DFT results

rVV10 run on triclinic C9H7P3 [P-1], (001)-plane biaxial strain: +2%, cell clamped out of plane finished: hole effective mass (harmonic mean over directions) = 2.095 m_e, strain-induced change in total energy = 0.663 meV/atom, mean biaxial stress (tension positive) = 0.392 GPa
r2SCAN meta-GGA run on monoclinic Ag2Sr2SeTeF2 [Cm] finished: hole effective mass (harmonic mean over directions) = 0.587 m_e, energy relative to the P4mm ordering = 2.916 meV/atom
HLE17 run on InCl3, sheet (remark: doubtful) finished: hole effective mass (harmonic mean over directions) = 3.376 m_e
GGA-PBEsol run on hexagonal copper hydride [P6_3mc], biaxial ε∥ = +2.4%, (0001) plane finished: hole effective mass (harmonic mean over directions) = 0.431 m_e, strain-induced change in total energy = 3.611 meV/atom, mean biaxial stress (tension positive) = 3.161 GPa
r2SCAN meta-GGA run on cubic TiMg6O8 [Fm-3m], +2% [001] uniaxial strain, lateral dimensions fixed finished: hole effective mass (harmonic mean over directions) = 1.954 m_e, strain-induced change in total energy = 3.030 meV/atom, uniaxial tensile stress (negative in compression) = 4.695 GPa
r2SCAN meta-GGA run on triclinic HgZn2Te3 [P1] finished: hole effective mass (harmonic mean over directions) = 0.348 m_e
r2SCAN meta-GGA run on tetragonal InAg2BS4 [I-4] finished: hole effective mass (harmonic mean over directions) = 0.779 m_e
DFT-LDA run on orthorhombic NbScBa2O6 [Amm2] finished: hole effective mass (harmonic mean over directions) = 1.646 m_e
r2SCAN+D4 run on triclinic selenium monosulfide [P1], at 3 GPa (remark: doubtful) finished: hole effective mass (harmonic mean over directions) = 0.425 m_e
r2SCAN+D3(BJ) run on triclinic C18H4F4N4Se4 [P-1] (remark: doubtful) finished: hole effective mass (harmonic mean over directions) = 2.260 m_e
r2SCAN meta-GGA run on Pb5HgSSe5 [R3] finished: hole effective mass (harmonic mean over directions) = 0.319 m_e
r2SCAN meta-GGA run on orthorhombic TaLaN2O [Fmmm], biaxial ε∥ = -0.75%, (001) plane finished: hole effective mass (harmonic mean over directions) = 0.316 m_e, strain-induced change in total energy = 2.166 meV/atom, mean biaxial stress (tension positive) = -3.293 GPa